Simulation summary

[r2SCAN] (001)-oriented PdNi2Sn4 surface [C2/m], slab thickness = 5.1 Å (remark: doubtful): mean density of states in a window of roughly ±0.2 eV centred on EF = 0.594 states/eV per atom
[r2SCAN+SOC] ScZr2P [Cmcm], Se substituting for P, 1 in 6: mean density of states in a window of roughly ±0.4 eV centred on EF = 0.826 states/eV per atom
[r2SCAN+SOC] LaCuIn [P-62m] (remark: doubtful: it includes the strain energy of another functional's geometry): formation energy per atom = -0.46 eV/atom
[PBEsol] RuCo2NiRh2Al6 [Pmm2]: bulk modulus = 200 GPa
[r2SCAN] (11-20)-oriented LaCrAs2 surface [R-3m], slab thickness = 4.0 Å: net magnetic moment μ = 0.75 μ_B/atom
[HSE06] Sc4SbTeSe2 [P2/m]: computed VBM–CBM gap = 0.00 eV
[PBEsol+SOC] delafossite copper indium oxide, Nb on the In site, 25% Nb doping (remark: doubtful: the moment doesn't fit the electron count, so bands are partly filled on this k-mesh): computed widest DOS gap near the Fermi level EF = 0.692 eV, computed energy separation between the highest filled and lowest empty states = 0.000 eV
[r2SCAN+rVV10] Cs2MoBr6 [Fm-3m], Cl substituting for Br, 1 in 24: mean density of states in a window of roughly ±0.4 eV centred on EF = 0.334 states/eV per atom, spin polarization near EF = 99.88 %, total magnetization of the cell = 8 μ_B, largest atomic spin magnetic moment = 1.623 μ_B
[PBEsol] Ti3Ag2Al [P4/mmm]: mean density of states in a window of roughly ±0.4 eV centred on EF = 1.068 states/eV per atom, spin polarization near EF = 0.03 %, largest atomic spin magnetic moment = 0.172 μ_B
[PBEsol+DMFT] CuBSe2 [C2/m]: largest paramagnetic-state d-shell local moment at long times = 0.017 μ_B, largest instantaneous d-shell moment m_inst = 0.435 μ_B
[HLE16] (001)-oriented ScWN3 surface [P2_1/m], slab thickness = 7.5 Å: computed VBM–CBM gap = 1.78 eV
[r2SCAN] FePd9Ag2 [P4/mmm], Au on the Ag site, 1 of 4 replaced: substitution energy E_sub = -0.20 eV